First-principles data

Compound, Space group, Functional, Mean atomic volume [A^3/atom]
InSi2Sb, "I-42d, tetragonal", r2SCAN+rVV10, 27
Zr4C3, "P4122, tetragonal", r²SCAN, 15